Mn4Pd5Sn4 (P-43m) was studied in r2SCAN, where its magnetic moment per atom equals 1.3 μB/atom.
Within r2SCANh, K2CuNbSe4 (Fddd) is found to have a theoretical direct band gap of 2.67 eV.
LiMn2Rh5Sb2 (R3m, #160) was studied in r2SCAN, where its bulk elastic modulus equals 168 GPa.
Within HSE06, Zn2FeO3 (Cmc2_1, #36) is found to have a magnetic moment per atom of 0.0 μB/atom.
SrZn2N2 (Pnma, #62) was studied in r2SCAN, where its magnetic moment per atom equals 0.0 μB/atom.
Gd2S3 (I-42d, #122) was studied in r2SCAN+rVV10, where its ΔEf equals -2.4 eV per atom.
Within r2SCAN+U+rVV10, MnO(OH) (Cc, #9) is found to have a theoretical direct band gap of 1.74 eV.
LiScS2 (R-3m) was studied in r2SCANh, where its magnetic moment per atom equals 0.0 μB/atom.
ThFeAl (P-62m, #189) was studied in r2SCAN, where its average volume per atom equals 20 Å³/atom.
PrZn3As3 (P6_3/mmc, #194) was studied in HSE06 (remark: 4f levels left out), where its theoretical band gap Eg equals 0.4 eV.
Within PBE, CaSiF6 (Fm-3m, #225) is found to have a theoretical band gap Eg of 7.3 eV.
Within r2SCAN, CaWMoO7 (P1, #1) is found to have a modulus of rigidity of 41 GPa and a Young's modulus of 103 GPa.